Calculated properties

According to BEEF-vdW, cubic LaPd4Hg (F-43m) has a density of states within about 0.4 eV of the Fermi level of 0.446 states/eV per atom. At the LDA level, orthorhombic Ti6NbBi (Amm2) shows a density of states within about 0.4 eV of the Fermi level of 1.301 states/eV per atom. According to DD-r2SCANH, Ni2VPO7 (Cm) has a computed widest gap near the Fermi level of 3.824 eV, a computed gap between filled and empty levels of 3.824 eV and a largest spin moment on one atom of 1.765 μB. At the MACE-MPA-0 (machine-learned potential) level, a neutral V_{Pd} center (10-fold site) in tetragonal Pd5Sn7 (I4mm) (tin-rich, 36 atoms/cell) shows a formation energy of 0.22 eV.